DFT results

[r2SCAN meta-GGA] TiAu2Si in Cmcm, No. 63: density = 12.08 g/cm³, energy above competing phases = 30 meV/atom, cohesive energy = 4.42 eV/atom, states at Fermi level = 0.39 per eV per atom
[r2SCAN+rVV10] CoZnAg2S3 in Ima2, No. 46: volume = 18 Å³ per atom
[r2SCAN+rVV10] Bi5Ta3 in P2_1/m, No. 11: volume = 29 Å³ per atom
[r2SCAN meta-GGA] V8C7 in Fmmm, No. 69, no spin: volume = 9 Å³ per atom
[DFT (PBEsol)] TaMn in Pm-3m: volume = 14 Å³ per atom
[r2SCAN meta-GGA] Sr2AlS3 in C2/m: density = 3.05 g/cm³, energy above competing phases = 106 meV/atom, cohesive energy = 4.60 eV/atom
[r2SCAN meta-GGA] Ti3YN5 in Cmcm, No. 63: energy of formation = -1.8 eV per atom
[r2SCAN meta-GGA] Sr5O3 in P2_1/m, No. 11: volume = 26 Å³ per atom
[the RPA on formation and cohesion (on r2SCAN's orbitals)] α-Al2O3 in R-3c, No. 167: formation energy by the RPA = -3.41 eV per atom, cohesive energy by the RPA = 6.17 eV per atom [measured: formation enthalpy -1675.7 kJ/mol, or -3.4735 eV/atom (rhombohedral, 298 K), cohesive energy 731 kcal/mol (corundum)]
[r2SCAN+rVV10] MoGeBi in I4/mmm, No. 139: density = 9.21 g/cm³, energy above competing phases = 165 meV/atom, cohesive energy = 4.15 eV/atom, states at Fermi level = 0.39 per eV per atom
[r2SCAN+rVV10] RuO(NO3)2 in P-421m: energy of formation = -0.5 eV per atom
[r2SCAN+rVV10] LiCdBi in Pnma, (111) surface: surface energy = 0.5 J/m²
[r2SCAN+rVV10] IrPtBr7 in C2/m, No. 12: net moment = 0.0 μB per atom
[r2SCAN+U] TiCr2O6 in P4_2/mnm, No. 136: volume = 10 Å³ per atom
[r2SCAN meta-GGA] Ga2PtCoTe6 in P2_1/m, No. 11: net moment = 0.0 μB per atom
[r2SCAN+rVV10] YSbSe4 in P21/c: volume = 24 Å³ per atom
[r2SCAN+rVV10] SiTeSe in R-3m, No. 166: calculated band gap = 0.0 eV
[r2SCAN+rVV10] In2SiS5 in P6_3/mmc, No. 194: volume = 22 Å³ per atom
[r2SCAN meta-GGA] Ir4Fe3TaSb4 in P-43m, No. 215: density = 11.62 g/cm³, energy above competing phases = 160 meV/atom, cohesive energy = 5.30 eV/atom, states at Fermi level = 0.29 per eV per atom
[r2SCAN+U] UMn2CdO6 in R3, No. 146: net moment = 0.0 μB per atom
[r2SCAN meta-GGA] rhombohedral NiS, (12-32) slab: surface energy = 0.7 J/m²
[r2SCAN meta-GGA] BiPbCs in Pnma, No. 62: volume = 49 Å³ per atom
[HSE06+D3] HfNiBi2O6 in Pc, No. 7: net moment = 0.0 μB per atom
[r2SCAN meta-GGA] TcZrSc2 in Cmcm, No. 63: energy of formation = -0.2 eV per atom
[r2SCAN meta-GGA] CoScB4 in Pbam, No. 55: density = 4.76 g/cm³, energy above competing phases = -39 meV/atom, cohesive energy = 6.24 eV/atom, states at Fermi level = 0.31 per eV per atom
[r2SCAN+rVV10] GaRhYSb3 in C2/m, No. 12: calculated band gap = 0.0 eV
[r2SCAN+rVV10] In2PtGeS5 in P-1, No. 2: density = 5.65 g/cm³, energy above competing phases = 155 meV/atom, cohesive energy = 3.95 eV/atom
[HSEsol] Pt3Cs2Se4 in Fmmm, No. 69: net moment = 0.0 μB per atom
[DD-r2SCANH with spin-orbit coupling] Ge3N4 in Cmmm: excess of the least direct gap over the band gap by DD-r2SCANH = 0.09 eV
[r2SCAN meta-GGA] Rh2Fe2ThYGeSi3 in P4mm, No. 99: bulk modulus = 144 GPa
[r2SCAN meta-GGA] CsAgI2 in Cmc21, (001) surface (remark: perhaps lowered by a distortion): surface energy = 0.1 J/m²
[r2SCAN meta-GGA] Mn2Er in P6_3/mmc, No. 194: bulk modulus = 58 GPa